| Formula | Space group | System | Functional | Remark | Result |
|---|---|---|---|---|---|
| diamond cubic Si | Fd-3m | S on Si's site next to S on Si's site, in its lowest form at each charge | HSE06 | a charge isn't stable at this strain | defect level (+1/0) above E_v with +2% biaxial strain in the (001) plane, in the energetically preferred orientation 0.820 eV |
| cubic BAs | F-43m | Mn on B's site, in its lowest form at each charge | HSE06 | a charge isn't stable at this strain; not checked against measurements | defect level (+1/0) above E_v with +2% biaxial strain in the (001) plane, in the energetically preferred orientation -0.252 eV; CTL (+1/0) from the valence band edge at -1% strain, [110] uniaxial loading, most favourable orientation -0.081 eV |